When the (001) interface with fcc Cu below and fcc Ir above (listed from the bottom up, coherent, strained by up to 3.8%, close-packed rows parallel) is calculated with DFT (PBEsol) (remark: the same calculation in r2SCAN missed its lab check; an idealized interface), the Wad (Ir on Cu) is 4.80 J m⁻².

We ran RPBE on Ru(0001)/TaN(111)(11 atomic planes, Ta-terminated, rock salt)/Ru(0001), with hcp Ru on both sides (bottom/middle/top, surface cell ratio 4:3:4, ε_max = 0.3%, in-plane rotation of close-packed rows between adjacent crystals 30° (lower interface), 30° (upper interface)) (remark: the same calculation in r2SCAN missed its lab check; an idealized interface) and found that its W_adh (TaN/upper Ru) is 5.07 J m⁻².

When the C54 TiSi2(001) / 4 atomic planes of W2N (fcc metal with ordered N in half of its octahedral holes)(001) / C54 TiSi2(001) junction (listed from the bottom up, matched at 7:8:7 surface cells, strained by up to 2.5%, each crystal's close-packed rows turned from the last one's by 14° then 14°, with a the shortest axis and c the longest) is calculated with RPBE (remark: the same calculation in r2SCAN missed its lab check; an idealized interface; a layer is distorted or partly rebuilt), the work of adhesion at the upper W2N/TiSi2 interface is 2.99 J m⁻².

We ran RPBE on the bcc Mo(110) / 6 atomic planes of Ta-terminated anti-CdI2-type Ta2N(0001) / bcc Mo(110) junction (lowest layer listed first, matched at 9:8:9 surface cells, strain within 2.5%, close-packed rows parallel) (remark: the same calculation in r2SCAN missed its lab check; an idealized interface) and found that its W_adh (Ta2N/upper Mo) is 4.99 J m⁻².

When the fcc Cu(111) / fluorite AuAl2(110) junction (listed from the bottom up, matched at 14:3 surface cells, strained by up to 1.5%, each crystal's close-packed rows turned from the last one's by 4°) is calculated with r2SCAN meta-GGA (remark: this method missed its lab check; an idealized interface), the Cu/AuAl2 work of adhesion, Cu lower and AuAl2 upper is 2.52 J m⁻².

When the fcc Ir(111)/Os2Al3-type Ru2Al3(110) interface (sequence from the lowest layer up, 15:3 near-coincidence of surface cells, strains within 2.1%, 25° rotation between one crystal's close-packed rows and the next's) is calculated with DFT (PBEsol) (remark: the same calculation in r2SCAN missed its lab check; an idealized interface), the Ir/Ru2Al3 work of adhesion, Ir lower and Ru2Al3 upper is 4.33 J m⁻².

We ran r2SCAN meta-GGA on the fcc Cu(111) / Y-terminated CrB-type YSi(010) junction (lowest layer listed first, 6 and 2 surface cells matched, strain within 1.1%, close-packed rows parallel) (remark: this method missed its lab check; an idealized interface) and found that its Cu/YSi work of adhesion, Cu lower and YSi upper is 2.01 J m⁻².

We ran r2SCAN meta-GGA on the C11b MoSi2(110) / C54 TiSi2(001) junction (listed from the bottom up, strained by up to 2.8%, close-packed rows parallel, with a the shortest axis and c the longest) (remark: this method missed its lab check; an idealized interface) and found that its TiSi2-on-MoSi2 work of adhesion is 4.14 J m⁻².